DFT results

Calculations on orthorhombic CoIrPdRuSi$_{8}$ [Pmm2, no. 25] with PBEsol yield a density of states within about 0.4 eV of the Fermi level of 0.318 states/eV per atom. With PBEsol, we obtain for tetragonal Fe$_{2}$GaMn [I4/mmm, no. 139] (+2.25% (001) biaxial strain, out-of-plane dimension fixed) a density of states within about 0.4 eV of the Fermi level of 0.920 states/eV per atom, a largest spin moment on one atom of 2.384 μB and a mean in-plane stress, positive in tension of 10.41 GPa. Calculations on monoclinic S$_{10}$Ta$_{3}$V [Cm, no. 8] with PBE yield a density of states within about 0.4 eV of the Fermi level of 0.413 states/eV per atom. With r²SCAN, we obtain for trigonal Au$_{3}$BiCu$_{3}$Sn$_{5}$ [P3m1, no. 156] ((0001)-plane biaxial strain: +0.8%) a density of states within about 0.4 eV of the Fermi level of 0.350 states/eV per atom, an energy relative to the unstrained cell of 1.098 meV/atom and a mean in-plane stress, positive in tension of 1.212 GPa. Calculations on trigonal Hf$_{3}$Se$_{2}$TaTe$_{6}$ [P3m1, no. 156] with rev-vdW-DF2 yield a density of states within about 0.4 eV of the Fermi level of 0.494 states/eV per atom. Calculations on HfZr2TiSi8 [Cm] with LDA (VWN) yield a density of states within about 0.4 eV of the Fermi level of 0.267 states/eV per atom. Calculations on TiNb3O8 [Immm] (-2% biaxial strain in the (001) plane) with RPBE yield a density of states within about 0.4 eV of the Fermi level of 0.362 states/eV per atom. Calculations on rhombohedral AlCo$_{8}$W$_{3}$ [R3m, no. 160] with PBEsol yield a density of states within about 0.4 eV of the Fermi level of 1.427 states/eV per atom, a spin polarisation near the Fermi level of -20.59 % and a largest spin moment on one atom of 0.827 μB. With PBE, we obtain for trigonal Pt$_{4}$SSe$_{4}$Te$_{3}$ [P3m1, no. 156] ((0001)-plane biaxial strain: -0.75%) (remark: doubtful: the average over energy may be far from the value at the Fermi level itself, and can even change the other way) a density of states within about 0.4 eV of the Fermi level of 0.324 states/eV per atom. With PBE, we obtain for AlC$_{3}$Nb$_{4}$ MAX phase (+1.5% axial strain along [1$\bar{1}$00] at fixed cross-section) a density of states within about 0.4 eV of the Fermi level of 0.288 states/eV per atom. With PBEsol, we obtain for monoclinic As$_{2}$Ga$_{3}$In$_{3}$N$_{4}$ [Cm, no. 8] (+3% (001) biaxial strain, out-of-plane dimension fixed) a density of states within about 0.4 eV of the Fermi level of 0.092 states/eV per atom and a mean in-plane stress, positive in tension of 4.093 GPa. Calculations on orthorhombic B$_{5}$N$_{6}$Sb [Amm2, no. 38] with r2SCAN+rVV10 (remark: doubtful) yield a density of states within about 0.4 eV of the Fermi level of 0.218 states/eV per atom. With MS2, we obtain for monoclinic Cu$_{3}$NaRu$_{2}$S$_{6}$ [C2/m, no. 12] a density of states within about 0.4 eV of the Fermi level of 0.479 states/eV per atom. Calculations on trigonal Co$_{9}$Pd$_{5}$ [P3m1, no. 156] with r²SCAN yield a density of states within about 0.4 eV of the Fermi level of 0.764 states/eV per atom, a spin polarisation near the Fermi level of -63.51 % and a largest spin moment on one atom of 2.106 μB. With MS2, we obtain for hexagonal iron selenide [P6$_{3}$/mmc, no. 194] (non-spin-polarized) a density of states within about 0.4 eV of the Fermi level of 0.572 states/eV per atom. Calculations on tetragonal Ba$_{3}$NbO$_{7}$Rh [I4mm, no. 107] with LDA (remark: doubtful) yield a density of states within about 0.4 eV of the Fermi level of 0.227 states/eV per atom. Calculations on trigonal MoN$_{2}$Ti [P3m1, no. 156] ((0001)-plane biaxial strain: -1.2%) with PBE yield a density of states within about 0.4 eV of the Fermi level of 0.441 states/eV per atom, an energy relative to the unstrained cell of 5.219 meV/atom and a mean in-plane stress, positive in tension of -7.028 GPa. With r2SCAN+D3(BJ), we obtain for Hf4S2Se3Te3 [P3m1] (remark: doubtful) a density of states within about 0.4 eV of the Fermi level of 0.136 states/eV per atom. With r²SCAN, we obtain for trigonal Mo$_{2}$N$_{6}$TaW$_{3}$ [P3m1, no. 156] ((0001)-plane biaxial strain: +0.8%) a density of states within about 0.4 eV of the Fermi level of 0.496 states/eV per atom, an energy relative to the unstrained cell of 2.697 meV/atom and a mean in-plane stress, positive in tension of 5.215 GPa. Calculations on orthorhombic Al$_{2}$Ga$_{2}$N$_{3}$P [Pmm2, no. 25] with PBE yield a density of states within about 0.4 eV of the Fermi level of 0.037 states/eV per atom and an energy relative to the Fmm2 order of -8.912 meV/atom. With GFN1-xTB (tight binding), we obtain for trigonal S$_{5}$Se$_{3}$Ti$_{4}$ [P3m1, no. 156] (P3m1-ordered, unlike-pair fraction 30%) (remark: doubtful: it relaxed to a cell whose proportions differ from the given one's by over 8%) a density of states within about 0.4 eV of the Fermi level of 0.810 states/eV per atom and an energy relative to the P3m1 order with 25% unlike pairs of -2.083 meV/atom. Calculations on orthorhombic Al$_{8}$Co$_{3}$Cu$_{3}$Rh$_{2}$ [Pmm2, no. 25] (under +3.38% shear between [100] and [010]) with PBEsol yield a density of states within about 0.4 eV of the Fermi level of 0.351 states/eV per atom, a spin polarisation near the Fermi level of 3.51 %, a largest spin moment on one atom of 0.382 μB, an energy relative to the unstrained cell of 5.286 meV/atom and a shear stress of 4.076 GPa. Calculations on Te [C2/m] (at 4 GPa) with r²SCAN yield a density of states within about 0.4 eV of the Fermi level of 0.516 states/eV per atom and an enthalpy relative to the Pm-3m structure of -5.50 meV/atom. With PBEsol, we obtain for orthorhombic HfN$_{2}$Ti$_{3}$ [Pmn2$_{1}$, no. 31] ((001)-plane biaxial strain: -2.4%) a density of states within about 0.4 eV of the Fermi level of 0.520 states/eV per atom, an energy relative to the unstrained cell of 15.38 meV/atom and a mean in-plane stress, positive in tension of -7.824 GPa.